First-principles data

Compound, Case, Theory, "Mean bond length d_Na–Te from the defect Na to its 3 nearest Te atoms (64-atom host supercell, 1×1×1 k-mesh) [angstrom]"
CdTe (cadmium telluride), "defect pair of Ag replacing Cd and Na replacing Cd, Cs geometry, charge q = 0", HSE06 at r2SCAN's lattice, 3.111